orthorhombic ThSi (space group Pnma) by linear response in PBEsol -> electron-phonon coupling λ 0.41
cubic BaPdSi (space group P2₁3) by linear response in PBEsol -> electron-phonon coupling λ 0.18
cubic Ac₂MgTl (space group Fm3̄m) by linear response in PBEsol -> electron-phonon coupling λ 0.50
ullmannite-type PdSbS (space group P2₁3) by linear response in PBEsol -> electron-phonon coupling λ 0.43
cubic OsBe₂ (space group Fd3̄m) by linear response in PBEsol -> electron-phonon coupling λ 0.52
tetragonal ZrCd₂Pb (space group P4/mmm) by linear response in PBEsol -> electron-phonon coupling λ 0.39
trigonal Ta₂Nb (space group P3̄m1) by linear response in PBEsol -> electron-phonon coupling λ 0.92
Sc2TlC (space group R3m) by linear response in PBEsol -> electron-phonon coupling λ 0.44
rhombohedral NaSnTe₂ (space group R3̄m) by linear response in PBEsol -> electron-phonon coupling λ 0.50
orthorhombic Ba₂AgGa (space group Amm2) by linear response in PBEsol -> electron-phonon coupling λ 0.69
PtCuBe4 (space group R3m) by linear response in PBEsol -> electron-phonon coupling λ 0.62
NaPd3Sb2 (space group P6mm) by linear response in PBEsol -> electron-phonon coupling λ 0.56
Li2Cu3Be (space group R-3m) by linear response in PBEsol -> electron-phonon coupling λ 0.30
trigonal SrAl₂H₂ (space group P3̄m1) by linear response in PBEsol -> electron-phonon coupling λ 0.08
cubic SrPdSi (space group P2₁3) by linear response in PBEsol -> electron-phonon coupling λ 0.18
LaDyAl4 (space group F-43m) by linear response in r2SCAN -> electron-phonon coupling λ 1.04
BaSrGa4 (space group P6/mmm) by linear response in PBEsol -> electron-phonon coupling λ 0.52
cubic Li₂RhAs (space group F4̄3m) by linear response in PBEsol -> electron-phonon coupling λ 1.15
Sr3Al4Si2 (space group P-3m1) by linear response in PBEsol -> electron-phonon coupling λ 0.56
LaRu2P2 (space group I4/mmm) by linear response in PBEsol -> electron-phonon coupling λ 0.67
TiCuSn (space group P63mc) by linear response in PBEsol -> electron-phonon coupling λ 0.25
orthorhombic LaThBeSi₃ (space group Imm2) by linear response in PBEsol -> electron-phonon coupling λ 0.26
cubic LiScRuSn (space group F4̄3m) by linear response in PBEsol -> electron-phonon coupling λ 0.49
cubic ScRu₂In (space group Fm3̄m) by linear response in PBEsol -> electron-phonon coupling λ 0.76